r2SCAN gives Ge2InTaTe8 [#8] (+1.5% strain applied along the [010] axis) a density of states N(E) averaged over approximately E_F ± 0.4 eV of 0.253 states/eV per atom.

LDA predicts that Mo3SeTe7W [#6] has a density of states N(E) averaged over approximately E_F ± 0.4 eV of 0.336 states/eV per atom.

LDA gives Ge3Sb2Se3Te3 [C2/m] a density of states N(E) averaged over approximately E_F ± 0.4 eV of 0.290 states/eV per atom.

PBE gives CrN [I4/mmm] (+2.25% shear strain between [110] and [001]) (remark: doubtful) a density of states N(E) averaged over approximately E_F ± 0.4 eV of 0.502 states/eV per atom.

AM05 predicts that C2GeSi3 [#8] has a density of states N(E) averaged over approximately E_F ± 0.4 eV of 0.137 states/eV per atom.

LDA gives Co3PdRuSi10 [#44] a density of states N(E) averaged over approximately E_F ± 0.4 eV of 0.384 states/eV per atom.

PBE predicts that Cd3Mn2Te5 [#166] (antiferromagnetic order between adjacent (10-10) planes) has a density of states N(E) averaged over approximately E_F ± 0.4 eV of 0.267 states/eV per atom and a largest single-site spin moment (m_max) of 4.346 μ_B.

revPBE predicts that FeGeSi [#69] (biaxially strained by +3% in the (001) plane) has a density of states N(E) averaged over approximately E_F ± 0.4 eV of 0.462 states/eV per atom and a largest single-site spin moment (m_max) of 1.186 μ_B.

PBE gives LiAgC12 [P6/mmm] a density of states N(E) averaged over approximately E_F ± 0.4 eV of 0.183 states/eV per atom, a C11 of 604.1 GPa, a C12 of 99.12 GPa, a C13 of -0.58 GPa, a C33 of 4.32 GPa and a C44 of -0.09 GPa.

LDA predicts that CuI4In [#164] (remark: doubtful) has a density of states N(E) averaged over approximately E_F ± 0.4 eV of 0.749 states/eV per atom.

PBEsol+D3(BJ) predicts that GaSbSe2Te [#156] has a density of states N(E) averaged over approximately E_F ± 0.4 eV of 0.281 states/eV per atom.

r2SCAN+D3(BJ) gives Mo2Se8TaW [#25] (biaxially strained by +1.5% in the (010) plane) a density of states N(E) averaged over approximately E_F ± 0.4 eV of 0.224 states/eV per atom, an energy relative to the unstrained structure of 6.186 meV per atom and an average in-plane stress (σ_xx + σ_yy)/2 (tensile > 0) of 3.201 GPa.

PBE predicts that C5Sn6 [#12] has a density of states N(E) averaged over approximately E_F ± 0.4 eV of 0.287 states/eV per atom.

PBE+D3(BJ) gives AlBP2 [#38] a density of states N(E) averaged over approximately E_F ± 0.4 eV of 0.080 states/eV per atom.

PBEsol gives C3NbSi2 [#156] (remark: doubtful: the average over energy may be far from the value at the Fermi level itself, and can even change the other way) a density of states N(E) averaged over approximately E_F ± 0.4 eV of 0.305 states/eV per atom.

revTPSS predicts that Fe6Ge3LiSi [#160] has a density of states N(E) averaged over approximately E_F ± 0.4 eV of 0.682 states/eV per atom, a spin polarization ratio near the Fermi energy of -30.81 % and a largest single-site spin moment (m_max) of 1.980 μ_B.